We ran DFT-PBEsol on I substituting for Te in PbSnSeTe (R3m) (1 in 7) and found that its unit-cell parameter a is 4.399 Å, its unit-cell parameter c is 21.70 Å, its average bond length at the dopant site (6 nearest neighbors) is 3.339 Å and its ΔV_atom/V_atom is 1.217 %.
When a boron atom occupying a carbon lattice site (B(C)) (site 2 of 3) in hexagonal C1 Sn1 (No. 186) (1 out of 24) is calculated with hybrid DFT (HSE06), the computed E_gap (HOMO-LUMO) is 0.000 eV.
We ran SCAN on CsI (Fm-3m) (remark: doubtful: it includes the strain energy of another functional's geometry) and found that its formation energy per atom is -1.9 eV atom⁻¹. As measured, CsI (Pm-3m) has a formation enthalpy of -83.9 kcal/mol (298 K).
When Ti substituting for V in LiVF3 (R3c) (12.5% Ti) is calculated with WC, the total spin moment ms of the cell is 23 Bohr magnetons and the highest spin moment of any atom is 2.593 Bohr magnetons.
When the (101) facet of tetragonal As2 Cu2 Sr1 (No. 139) (d_slab = 3.9 Å) is calculated with DFT-PBEsol, the vacuum work function is 4.6 eV.
We ran DFT-PBE on an isolated sheet of ordered MoSe1.5Te0.5 and found that its hole effective mass mh* harmonically averaged over directions is 0.657 m0.
We ran DFT (LDA) on Ga substituting for Si in MoSi (P213) (6.25% Ga) (remark: doubtful: the average over energy may be far from the value at the Fermi level itself, and can even change the other way) and found that its mean density of states in a window of roughly ±0.4 eV centred on EF is 0.655 states/eV per atom.
When rhombohedral Ba1 Pt3 Sb3 Sr2 (No. 155) is calculated with PET-MAD-S 1.6 (machine-learned potential), the GH is 20.78 GPa, the aggregate Young's modulus Y (VRH) is 56.27 GPa, the highest Γ-point phonon frequency of the simulation cell is 186.2 cm-1, the energy relative to the composition-weighted average of BaPtSb and SrPtSb in their P-6m2 forms is 8.545 meV per atom, the Poisson's ratio from the Hill-averaged bulk and shear moduli is 0.354 and the polycrystalline longitudinal sound velocity is 3.331 km/s.
We ran MACE-MPA-0 (machine-learned potential) on the (100) facet of monoclinic Mg2 O3 Zn1 (No. 11) (d_slab = 10.2 Å) and found that its surface energy σ is 2.1 J/m^2.
When a neutral Al-on-As antisite in Al5P4As (I-4) (40-atom cell, from the pure elements) is calculated with DFT-PBEsol, the defect formation enthalpy ΔHf is 4.0 eV.
We ran DFT-PBEsol on the (11-20) surface of CaHfO2F2 (R3m) (3.7 Å film) and found that its E_vac − E_CBM is 1.6 eV.
We ran PBE+D3(BJ) on the (11-20) facet of rhombohedral Al2 N1 P1 (No. 160) (d_slab = 6.9 Å) (remark: doubtful: it includes the strain energy of another functional's geometry) and found that its surface energy σ is 0.8 J/m^2.
We ran hybrid DFT (HSE06) on cubic ordered HgTe0.75Se0.25 (No. 215) and found that its computed bandgap is 0.0 eV.
We ran DFT (r2SCAN) on a neutral vacant oxygen site (Va(O)) (site 2 of 4) in monoclinic Cd1 Mg4 O6 Zn1 (No. 10) (simulation box of 24 atoms) and found that its mean radial displacement of the defect's first coordination shell (positive outward) is -0.034 Å and its largest host-atom relaxation distance is 0.294 Å.
We ran DFT-PBEsol on monoclinic Al1 As3 Ga5 P3 (No. 6) and found that its volume is 21 A^3/atom.
When Ga substituting for Si in CrSiTe3 (R-3) (1 in 6) is calculated with DFT (LDA) (remark: doubtful: the moment doesn't fit the electron count, so bands are partly filled on this k-mesh), the total spin moment ms of the cell is 18.12 Bohr magnetons and the highest spin moment of any atom is 3.469 Bohr magnetons.